DFT results

crystal	symmetry	system	method	calculated Eg [eV]	measured
CdAl4P4Se	R3m, no. 160	-	HSE06	2.3	-
NaIrSe2 (sodium iridium selenide)	P-3m1, no. 164	-	QSGW	2.0	-
RbHgBr3 (rubidium mercury bromide)	C2/c, no. 15	-	HSE06	2.2	-
ordered LiGaTe0.5Se1.5	C2, no. 5	-	G0W0 with spin-orbit coupling	3.4	-
Zr2Ge (zirconium germanide)	P-62m, no. 189	-	HSE06	0.0	-
AcSn5 intermetallic	P6/mmm, no. 191	-	r2SCAN	0.0	-
chalcopyrite LiGaTe2	-	-	HSE06	2.5	band gap 2.41 eV (chalcopyrite, single crystal, 298 K)
GdFeSi (gadolinium iron silicide)	P4/nmm, no. 129	-	r2SCAN	0.0	-
Ti24Ga8C16O	P-6m2	no spin	r2SCAN	0.0	-
BaAg2Te2 (barium silver telluride)	Pnma, no. 62	-	HSE06	1.5	-
Cd2AuGaSe4 (cadmium gold gallium selenide)	I-42m, no. 121	-	G0W0 with spin-orbit coupling	0.7	-
half-Heusler MgCuSb	F-43m	-	HSE06	0.0	-